Calculated properties

r²SCAN run on (111)-oriented Si slab with one Si-H bond per top atom, to which 2.6 HCl per nm² is then added, recoil ejection of Cl from the surface, T = 0 K, cell area A = 1.15 nm², outward recoil ⊥ surface, outermost Cl bound to 1 surface Si (remark: Bader's method divides the host's own bonds unreliably) finished: mean partial charge from Bader analysis on the silicon attached to it before momentum transfer = 1.85 e